Computed values

mBJ run on PbCaSn2O6 in P4/mmm (remark: doubtful) finished: hole mass (harmonic mean over directions) = 1.520 m_e
LAK run on Cs2TlCl5 in I4mm, uniaxial strain ∥ [110]: -1.5% finished: hole mass (harmonic mean over directions) = 2.116 m_e, energy relative to the unstrained cell = 0.357 meV/atom, uniaxial stress, positive in tension = -0.177 GPa
LDA run on ordered SnTe0.25S1.75 in P3m1, (0001) in-plane biaxial strain of +3%, no out-of-plane cell relaxation finished: hole mass (harmonic mean over directions) = 0.329 m_e, energy relative to the unstrained cell = 19.13 meV/atom, mean in-plane stress, positive in tension = 4.181 GPa
M11-L run on alpha-cristobalite GeO2 in P41212, -2.4% uniaxial strain along [110] finished: hole mass (harmonic mean over directions) = 2.964 m_e
PBEsol run on IrSbTe in P2_13 finished: hole mass (harmonic mean over directions) = 0.274 m_e
PBEsol run on Ca3GeO5 in P-43m finished: hole mass (harmonic mean over directions) = 2.020 m_e
r²SCAN+rVV10 run on C7H9NO2S in P1, under 2 GPa pressure (remark: doubtful) finished: hole mass (harmonic mean over directions) = 2.527 m_e
optB86b-vdW run on InScZnO4 in R3m, +2% isotropic strain within the (0001) plane (remark: doubtful) finished: hole mass (harmonic mean over directions) = 0.739 m_e
PBEsol run on CaMgO4 in R-3, P-1 ordering, 50% unlike pairs finished: hole mass (harmonic mean over directions) = 1.879 m_e, energy relative to the P21/c order = 25.94 meV/atom
r²SCAN+D3(BJ) run on GeCl3F3Si in C2/m (remark: doubtful) finished: hole mass (harmonic mean over directions) = 1.772 m_e
MGGAC run on β-tetrathiafulvalene (C6H4S4) finished: hole mass (harmonic mean over directions) = 2.540 m_e
PBEsol+D3(BJ) run on NOBrF4 in I4cm, under 1 GPa pressure (remark: doubtful) finished: hole mass (harmonic mean over directions) = 5.210 m_e
r²SCAN+D3(BJ) run on BeBr2 in Ibam finished: hole mass (harmonic mean over directions) = 2.450 m_e
PBEsol+D3 run on Sr2SnS3 in C2/m finished: hole mass (harmonic mean over directions) = 0.754 m_e
rVV10 run on C6H4N2O4 in P2_1/c, under 1.5 GPa pressure (remark: doubtful) finished: hole mass (harmonic mean over directions) = 2.884 m_e
r2SCAN run on ScAg3As2O8 in C2/m, +1.6% isotropic strain within the (100) plane (remark: doubtful) finished: hole mass (harmonic mean over directions) = 3.640 m_e
HISS run on C2N2O6S2 in C2/c, under 3 GPa pressure (remark: doubtful) finished: hole mass (harmonic mean over directions) = 5.527 m_e
r2SCAN run on CaRhO6Br in P312 finished: hole mass (harmonic mean over directions) = 1.708 m_e, shear modulus (Hill average) = 58.54 GPa, Young's modulus (Hill average) = 149.7 GPa, elastic constant C11 = 261.0 GPa, elastic constant C12 = 116.0 GPa
MS2 run on ordered Hf0.5Zr0.5GeO4 in Pm finished: hole mass (harmonic mean over directions) = 2.289 m_e
r2SCAN run on PbGaBO4 in Pnma finished: hole mass (harmonic mean over directions) = 2.941 m_e
r²SCAN+D3(BJ) run on UO2F2 (uranyl difluoride) in R-3m finished: hole mass (harmonic mean over directions) = 4.095 m_e
SCAN run on Be3HgS4 in P-43m finished: hole mass (harmonic mean over directions) = 0.527 m_e
rev-vdW-DF2 run on ordered MgHf0.5Zr0.5N2 in P2/m, -2% isotropic strain within the (001) plane finished: hole mass (harmonic mean over directions) = 0.499 m_e
vdW-DF2 run on CSe2 (carbon diselenide) in Pbcn finished: hole mass (harmonic mean over directions) = 0.914 m_e